Simulation summary

Q: What does r²SCAN ΔSCF on r²SCAN+rVV10 geometries give for an O atom (in O3; bonded to O, and to Si of the surface) of reacted O3 (turned into CH3O3 (with CH3 from the slab, on Si)) on α-cristobalite SiO₂(101) surface with 2.4 OSi(CH3)3 and 2.4 OH groups per nm² (areal coverage of 0.61 per square nanometer) (remark: its lab check passed, but had no case like this; one of several forms of this termination; other products may be lower; less sure, as electrons probably drifted into a level that the hole pulls down)?
A: The core-level O 1s binding energy (from the vacuum level of the adsorbate-free surface, calibrated to one measured line) is 537.68 eV, the core-level O 1s binding-energy shift (relative to the substrate's own line) is 0.42 eV and the final-state (screening) part of the O 1s shift (relative to the substrate's own line) is -0.60 eV.